DFT results

Q: What does mBEEF give for LaScPtNiZn4 in Amm2 (remark: doubtful: it includes the strain energy of another functional's geometry)?
A: The mixing energy relative to La2PtNiZn4 and Sc2PtNiZn4 in the Amm2 structure is 39.28 meV atom⁻¹.